Calculated properties

[RPBE//rev-vdW-DF2] dissociation of adsorbed CH3CH2I into C2H5* and I* on Ru(0001) bearing 1.3 2,4-dimethylpentadienyl per nm², 1.59 nm² cell, dmpd: 2,4-dimethylpentadienyl (remark: the clean surface's cell may differ in width; further bonds break past the saddle): coverage-induced shift of the transition-state energy from its clean-surface value, both relative to the gas phase = 0.28 eV
[rev-vdW-DF2] the reaction CCO* → C2* + O* on Mo(321) precovered with 18.9 O per nm², 1.11 nm² cell (remark: this method missed its lab check on clean surfaces' barriers; the layer has a lower arrangement that the search missed; the barrier may be too high, as the path starts above the reactants' lowest state; the surface itself rearranges; counts from the reactant's rearranged layer; the top may be too high, as its layer is in a higher form than the reactant's; may include a further rebuilding of the surface): coverage-induced shift of the transition-state energy from its clean-surface value, both relative to the gas phase = 6.52 eV
[rev-vdW-DF2] H2O2* → OOH* + H* on Ir(111) at a MeCp precoverage of 1.9 nm⁻², 1.61 nm² cell (remark: this method missed its lab check on clean surfaces' barriers; the clean surface's cell may differ in width): coverage-induced shift of the transition-state energy from its clean-surface value, both relative to the gas phase = -0.18 eV
[RPBE//rev-vdW-DF2] the reaction Rh(acac)(CO)2* → Rh(acac)(CO)* + CO* on Rh(211) precovered with 7.9 NH per nm², 1.78 nm² cell, acac: acetylacetonate (remark: the barrier may be too high, as the path starts above the reactants' lowest state; the layer rearranges into a higher form than its reference, and a lower one may exist; it binds differently on the clean surface): coverage-induced shift of the transition-state energy from its clean-surface value, both relative to the gas phase = 2.19 eV